DFT results

According to r2SCAN, a periodically ordered alloy containing 1 Te_Cu per 16 Cu lattice sites in Cu (copper) (Fm-3m) (charge-neutral Cu15Te supercell (Im-3m) under uniaxial tensile stress along [110]) has a distance between the Cu-Cu neighbours that the load stretches most (at 0% tensile strain) of 2.500 Å, a distance between the Cu-Cu neighbours that the load stretches most (at 1% tensile strain) of 2.530 Å, a distance between the Cu-Cu neighbours that the load stretches most (at 2.5% tensile strain) of 2.575 Å, a distance between the Cu-Cu neighbours that the load stretches most (at 5% tensile strain) of 2.659 Å, a distance between the Cu-Cu neighbours that the load stretches most (at 6.2% tensile strain) of 2.704 Å and a distance between the Cu-Cu neighbours that the load stretches most (at 7.5% tensile strain) of 2.749 Å.